First-principles data

scalar-relativistic r²SCAN run on isolated neutral Rh–Re atom pair, sign convention: + for a positive Re end, state: lowest found finished: net electric dipole at a pair distance of 0.4 Å = 0.69 D, net electric dipole at a pair distance of 0.45 Å = 0.61 D, net electric dipole at a pair distance of 0.5 Å = 0.27 D, net electric dipole at a pair distance of 0.6 Å = 0.68 D, net electric dipole at a pair distance of 0.7 Å = -0.02 D, net electric dipole at a pair distance of 0.8 Å = 0.74 D
LAK + a Boltzmann-Landauer line model run on polycrystalline hcp Ru interconnect line with no liner, AR = 2 (depth/width), T = 295 K, fully diffuse walls (p = 0), grain size equal to line width (remark: not checked against measurements; some of the line model's inputs missed their lab checks; the functionals differ widely on the bulk resistivity; the grain boundaries' resistance may not be converged) finished: resistance per unit length for a 8 nm wide trench = 1720 Ω/μm, resistance per unit length for a 10 nm wide trench = 965 Ω/μm, resistance per unit length for a 15 nm wide trench = 346 Ω/μm, resistance per unit length for a 20 nm wide trench = 172 Ω/μm, resistance per unit length for a 50 nm wide trench = 20.9 Ω/μm
B2GP-PLYP-D3(BJ)//ωB97X-D3(BJ) run on gas-phase dissociative electron attachment e⁻ + Zn(Me-amd)2 → Zn(Me-amd)⁻ (rearranged) + Me-amd, Me-amd: N,N'-dimethylacetamidinato (remark: not checked against measurements) finished: minimum energy thermochemically required for the reaction at 0 K = 2.49 eV
RPBE on r²SCAN+rVV10 geometries run on polar Pca2_1 Hf0.5Zr0.5O2(001) slab between two CoSi2(110) electrodes held at the same potential, ordered-alloy film of 8 cation layers, fluorite-structure CoSi2 strained to the film lattice, monodomain with sharp interfaces, polarization relative to the cubic fluorite phase (remark: the same calculation in HSE06 missed its lab check) finished: Schottky barrier for electrons Φ_Bn (P away from the contact) = 1.46 eV, E_C − E_F at the interface that the polarisation points towards = 1.57 eV, p-type SBH (polarization away from the interface) = 2.73 eV, hole Schottky barrier height with polarization pointing toward the interface = 2.63 eV
HSE06 run on zincblende BN, N(i) defect, lowest formation energy configuration for each q (remark: not checked against measurements) finished: formation energy relative to the unstrained crystal at -1.5% hydrostatic volume strain, defect charge 0 = 402 meV, formation energy relative to the unstrained crystal at +1.5% hydrostatic volume strain, defect charge 0 = -391 meV, formation energy relative to the unstrained crystal at -2% biaxial strain in the (001) plane, most stable orientation, defect charge 0 = 289 meV, formation energy relative to the unstrained crystal at +2% biaxial strain in the (001) plane, most stable orientation, defect charge 0 = -1219 meV, formation energy at -1% strain under [110] uniaxial stress relative to the unstrained crystal, charge state 0, energetically most favourable orientation = 73 meV, formation energy at +1% strain under [110] uniaxial stress relative to the unstrained crystal, charge state 0, energetically most favourable orientation = -315 meV
PBEsol run on monoclinic ZrO2 [P21/c], Mn migration by the interstitial mechanism, path: the lowest for long-range travel along one line, charge +3 (remark: not checked against measurements) finished: E_m = 2.64 eV
LC-ωPBE-D3(BJ)/SMD//B3LYP-D4 run on aqueous cleavage of the B-O bond of [B(OH)3-OSiH3]⁻ (a cluster model of borosilicate glass) by F⁻, extra explicit H2O: 3, etchant: 1 mol/L, mechanism: dissociative (remark: this method missed its lab check; continuum solvation is poor at so high a charge) finished: Gibbs free energy of the reactant complex relative to the separated reactants at 25 °C = 35.6 kJ mol⁻¹, Gibbs energy of the first transition state relative to the separated reactants (B-O breaks, 25 °C) = 69.5 kJ/mol, free-energy change at 25 °C from the separated reactants to the intermediate with the bond broken and the site left vacant = 39.3 kJ mol⁻¹, free energy of the second transition state (formation of the B–F bond) relative to the isolated reactants at 25 °C = 72.8 kJ mol⁻¹, free energy of the product complex with respect to the isolated reactants at 25 °C = 43.6 kJ mol⁻¹
transition-state theory on ωB97M-V//r²SCAN+rVV10 run on a-SiO2 (4.1 OH/nm²), full inhibitor layer of pyridine (bound by pyridine → pyridine*), 1.45 nm² slab cell, inhibitor loading 2.1 molecules/nm² (remark: r2SCAN+rVV10 missed its lab check on layers' densities and losses; one more molecule would fit; one patch of a glass that a learned potential made; the slab has a lower form; this layer may not form) finished: common logarithm of k_des in s⁻¹ for the molecularly adsorbed species leaving intact at 150 °C = 8.5, common logarithm of k_des in s⁻¹ for the molecularly adsorbed species leaving intact at 250 °C = 10.1, common logarithm of k_des in s⁻¹ for the molecularly adsorbed species leaving intact at 350 °C = 11.2, common logarithm of k_des in s⁻¹ for the molecularly adsorbed species leaving intact at 450 °C = 11.9